r²SCAN+rVV10 predicts that the reaction C8H18O3P* + H2 → OctPO3H2 + H* at a full inhibitor layer of octylphosphonic acid (bound by OctPO3H2 + NH2* → PC8H18O3* + NH3; 4.3 per nm²) on amorphous Si3N4 with 4.3 NH2 and 4.3 NH per nm² (1.16 nm² cell) (remark: this method missed its lab check on layers' densities and losses; its edge-sharing tetrahedra may be unusually reactive; one patch of a glass that a learned potential made; the slab has a lower form) has a transition-state energy (relative to the separated reactants) of 2.60 eV, a largest barrier from a minimum on the path itself of 2.35 eV, a reaction energy (from the separated reactants to the adsorbed products) of 1.05 eV, a reaction energy (from the separated reactants to the separated products) of 3.25 eV and a desorption energy of the gaseous product of 2.20 eV.
HSE06-D3(BJ)//r²SCAN+rVV10 gives the reaction O-H* + Hf(MeCp)2Me(OMe) → O-Hf(MeCp)2(OMe)* + CH4 (Hf(MeCp)2Me(OMe) = methoxo(methyl)bis(methylcyclopentadienyl)hafnium) at a full inhibitor layer of ethanol (bound by EtOH + OH* → C2H5O* + H2O; 5.9 per nm²), less one molecule per cell, on a-HfO2 (6.7 OH/nm²) (in-plane cell area 1.19 nm²) (remark: not checked against measurements; a spectator ligand has slipped on or left its metal; one patch of a glass that a learned potential made) a transition-state energy (relative to the separated reactants) of 1.50 eV, an activation barrier (from the adsorbed state) of 2.53 eV, a shift of the transition-state energy by the inhibitor (inhibited less uninhibited surface, each at its best site) of 2.17 eV, a reaction energy (from the separated reactants to the adsorbed products) of -0.32 eV and a reaction energy (from the separated reactants to the separated products) of -0.40 eV.
r²SCAN+rVV10 predicts that the reaction [C8H20NSi]* + Ru(EtCp)2 → EtCp* + [C8H20NSi]Ru(EtCp)* (Ru(EtCp)2 = bis(ethylcyclopentadienyl)ruthenium) at a full inhibitor layer of (tert-butyl)(dimethylamino)dimethylsilane (bound by SiMe2(tBu)(NMe2) → SiC8H20N* + ½ H2; 1.9 per nm²) on bare Ru(0001) (1.57 nm² cell) (remark: not checked against measurements; from a constrained structure, not a true saddle) has a transition-state energy (relative to the separated reactants) of 5.14 eV and an activation barrier (from the adsorbed state) of 6.00 eV.
HSE06-D3(BJ)//r²SCAN+rVV10 predicts that the reaction HfCl4 → HfCl4* (between the inhibitors) at a full inhibitor layer of 3-hexyne (bound by hexyne + H* → C6H11*; 2.8 per nm²) on Cu2O(100) with 5.6 bridging OH per nm² (a model of copper's native oxide) (1.43 nm² cell) (remark: not checked against measurements; a lower path may exist; the top may be a constrained point on the way into the layer) has a transition-state energy (relative to the separated reactants) of -0.18 eV and an activation barrier (from the adsorbed state) of 1.21 eV.
r²SCAN+rVV10 gives the reaction [C5H7O2]* + Mo(CO)6 → [C5H7O2]Mo(CO)5* + CO at a full inhibitor layer of acetylacetone (enol) (bound by Hacac → C5H7O2* + ½ H2; 3.4 per nm²), less one molecule per cell, on TiN (100), bare (in-plane cell area 1.78 nm²) (remark: not checked against measurements; from a constrained structure, not a true saddle) a transition-state energy (relative to the separated reactants) of 1.76 eV and an activation barrier (from the adsorbed state) of 2.19 eV.
r²SCAN+rVV10 predicts that the reaction O-H* + Ru(tmm)(CO)3 → O-Ru(CO)3(tmm·H)* (Ru(tmm)(CO)3 = tricarbonyl(trimethylenemethane)ruthenium) at a full inhibitor layer of butanethiol (bound by BuSH + OH* → C4H9S* + H2O; 4.1 per nm²), less one molecule per cell, on amorphous MoO3 with 4.1 OH/nm² (model of the native oxide on Mo) (in-plane cell area 1.46 nm²) (remark: not checked against measurements; from a constrained structure, not a true saddle; one patch of a glass that a learned potential made) has a transition-state energy (relative to the separated reactants) of 0.93 eV, an activation barrier (from the adsorbed state) of 1.71 eV and a shift of the transition-state energy by the inhibitor (inhibited less uninhibited surface, each at its best site) of 0.88 eV.
optB88-vdW//r²SCAN+rVV10 predicts that the reaction Hf(NMe2)4 → Hf(NMe2)3* + NMe2* (Hf(NMe2)4 = tetrakis(dimethylamido)hafnium) at a full inhibitor layer of butanethiol (bound by BuSH → C4H9S* + ½ H2; 5.3 per nm²), less one molecule per cell, on (110) face of tungsten with a half monolayer of atomic oxygen adsorbed in threefold hollow positions (2×1 periodicity) (in-plane cell area 1.70 nm²) (remark: not checked against measurements; from a constrained structure, not a true saddle; the reference layer relaxed to a lower form) has a transition-state energy (relative to the separated reactants) of 2.28 eV and an activation barrier (from the adsorbed state) of 3.12 eV.
rev-vdW-DF2//r²SCAN+rVV10 gives the reaction Hf(NMe2)4 → Hf(NMe2)3* + NMe2* (Hf(NMe2)4 = tetrakis(dimethylamido)hafnium) at a full inhibitor layer of aniline (bound by aniline + OH* → C6H6N* + H2O; 4.9 per nm²), less one molecule per cell, on hydroxylated (0001) surface of wurtzite ZnO with 5.6 bridging OH groups per nm² (in-plane cell area 1.44 nm²) (remark: not checked against measurements; from a constrained structure, not a true saddle; the polar slab has an unscreened field) a transition-state energy (relative to the separated reactants) of 3.63 eV, an activation barrier (from the adsorbed state) of 4.24 eV and a shift of the transition-state energy by the inhibitor (inhibited less uninhibited surface, each at its best site) of 6.13 eV.
r²SCAN+rVV10 predicts that the reaction Ru(PhEt)(Et-chd) → Ru(PhEt)* + Et-chd* (Ru(PhEt)(Et-chd) = (1-ethyl-1,4-cyclohexadiene)(ethylbenzene)ruthenium) at a full inhibitor layer of acetic acid (bound by AcOH → C2H3O2* + ½ H2; 6.7 per nm²), less one molecule per cell, on bare Cu(111) (1.48 nm² cell) (remark: not checked against measurements; a surface atom is drawn up, over an unknown barrier; from a constrained structure, not a true saddle; the inhibitors move aside, over an unknown barrier) has a transition-state energy (relative to the separated reactants) of 2.58 eV, an activation barrier (from the adsorbed state) of 3.33 eV and a shift of the transition-state energy by the inhibitor (inhibited less uninhibited surface, each at its best site) of 2.86 eV.
optB88-vdW//r²SCAN+rVV10 gives the reaction Hf(NMe2)4 → C8H23HfN4* + H* (by C-H scission; Hf(NMe2)4 = tetrakis(dimethylamido)hafnium) at a full inhibitor layer of butanal (bound by butanal → C4H7O* + ½ H2; 5.4 per nm²), less one molecule per cell, on bare Pt(111) (1.67 nm² cell) (remark: not checked against measurements; the reference layer relaxed to a lower form) a transition-state energy (relative to the separated reactants) of 0.08 eV, an activation barrier (from the adsorbed state) of 1.01 eV and a shift of the transition-state energy by the inhibitor (inhibited less uninhibited surface, each at its best site) of 3.00 eV.
RPBE//r²SCAN+rVV10 gives the reaction N-H* + Hf(NMe2)4 → N-Hf(NMe2)3* + HNMe2 (Hf(NMe2)4 = tetrakis(dimethylamido)hafnium) on θ-TaN(0001) bearing a full NH overlayer in the N sites of the following layer (in-plane cell area 0.89 nm²) (remark: r2SCAN+rVV10 missed its lab check on barriers; crowded by its periodic images; its electronic state is in doubt) a transition-state energy (relative to the separated reactants) of 3.40 eV.
optB88-vdW//r²SCAN+rVV10 predicts that the reaction C3H9OSi* + H2 → C3H10OSi + H* at a full inhibitor layer of (dimethylamino)trimethylsilane (bound by SiMe3(NMe2) + H* → SiC3H9* + C2H7N; 2.8 per nm²) on wurtzite CoO(0001) with 5.7 bridging OH per nm² (a model of native cobalt oxide) (in-plane cell area 1.40 nm²) (remark: r2SCAN+rVV10 missed its lab check on layers' densities and losses; this method nearly closes the oxide's gap) has a transition-state energy (relative to the separated reactants) of 0.63 eV, a largest barrier from a minimum on the path itself of 0.48 eV, a reaction energy (from the separated reactants to the adsorbed products) of 0.48 eV, a reaction energy (from the separated reactants to the separated products) of 1.59 eV and a desorption energy of the gaseous product of 1.10 eV.